First-principles data

r2SCAN+rVV10 gives Fm-3m Rb2Se(110) on I4/mcm BaTe2(112) a work of separation of 0.44 J/m², a shortest distance across of 3.28 Å and an interface dipole of -1.44 eV.
r2SCAN+rVV10 predicts that a film of cubic VRh3 (110) on tetragonal InGaSb2 (100) [zincblende (110)] (remark: this method failed a lab check: work of separation) has a work of separation of 3.35 J/m².
r2SCAN+rVV10 gives R3m BaTiO3(11-20) on R-3m Cs2O(0001) a work of separation of 0.33 J/m², a shortest distance across of 2.98 Å and an interface dipole of 1.63 eV.
r2SCAN+rVV10 predicts that a film of cubic V3Sb (111) on trigonal Co2AlSi2 (0001) has a work of separation of 4.41 J/m², a shortest distance across of 2.41 Å and a contact potential of -1.17 eV.
r2SCAN+rVV10 gives VB (101) (CrB structure) covered by Pb (001) a work of separation of 1.60 J/m², a work of adhesion (at most twice the metal's surface energy) of 0.93 J/m², a contact angle of 0 degrees and a spacing of 2.03 Å.
r2SCAN+rVV10 predicts that BaWO4 (101) (scheelite structure) covered by Pb (001) (remark: this method failed a lab check: a work of adhesion's change between two substrates) has a work of separation of 0.30 J/m², a work of adhesion (at most twice the metal's surface energy) of 0.30 J/m² and a contact angle of 111 degrees.
r2SCAN+rVV10 predicts that I4/mcm V5Si3(101) on Pnma CoB(001) has a work of separation of 4.75 J/m², a shortest distance across of 2.05 Å and a contact potential of -1.14 eV.
r2SCAN+rVV10 predicts that a film of trigonal PdTe2 (0001) on trigonal CaZn2P2 (0001) (remark: this method failed a lab check: work of separation) has a work of separation of 0.67 J/m².
r2SCAN+rVV10 predicts that CaTiO3 (100) (orthorhombic perovskite structure) covered by Pd (001) (remark: this method failed a lab check: a work of adhesion's change between two substrates) has a work of separation of 1.20 J/m², a work of adhesion (at most twice the metal's surface energy) of 1.20 J/m² and a contact angle of 115 degrees.
r2SCAN+rVV10 predicts that P63mc MoN(11-20) on P63/mmc Mg(0001) has a work of separation of 2.31 J/m², a shortest distance across of 2.11 Å and a contact potential of 0.19 eV.
r2SCAN+rVV10 gives a film of hexagonal CoSn (10-10) on trigonal ZrS2 (0001) (remark: this method failed a lab check: work of separation) a work of separation of 1.06 J/m².
r2SCAN+rVV10 gives NiSi (111) (MnP structure) covered by Pb (111) a work of separation of 1.45 J/m², a work of adhesion (at most twice the metal's surface energy) of 0.93 J/m², a contact angle of 0 degrees and a spacing of 1.84 Å.
r2SCAN+rVV10 predicts that a film of tetragonal Hf5Te4 (110) on hexagonal LiNbO2 (0001) (remark: this method failed a lab check: work of separation) has a work of separation of 0.54 J/m².
r2SCAN+rVV10 predicts that a film of cubic CdSe (111)A on hexagonal MoSe2 (0001) has a work of separation of 0.33 J/m², a shortest distance across of 3.27 Å and an interface dipole of 0.22 eV.
r2SCAN+rVV10 gives a film of tetragonal HfSiO4 (110) on tetragonal TeO2 (101) a work of separation of 0.58 J/m², a shortest distance across of 2.05 Å and an interface dipole of 0.73 eV.
r2SCAN+rVV10 predicts that a film of cubic TaC (100) on orthorhombic YScO3 (001) (remark: this method failed a lab check: work of separation) has a work of separation of 2.12 J/m².